Compound  Space group  Case  Functional  DOS near EF (about ±0.2 eV) [states/eV per atom]
Pd5AlI2  I4/mmm  2D sheet, 2L  vdW-DF-cx  0.441
C54 TiSi2 (100) surface  Fddd  3.6 Å thick film  DFT-PBE  0.646
2H-NbS2  -  2D sheet, 2L  r²SCAN+D3(BJ)  0.903
TiSiGe  P2/c  (001) surface, 12.0 Å film  DFT-r2SCAN  0.530
TiNbCu2  P2/m  (001) surface, 8.8 Å film  DFT-r2SCAN  1.062
YTi2Ga4  I4/mmm  -  DFT (LDA)  0.780
WMoN  I-4m2  (100) surface, 8.5 Å film  rSCAN  0.496
NiSb2 (010) surface  Pnnm  6.4 Å thick film  DFT-r2SCAN  0.839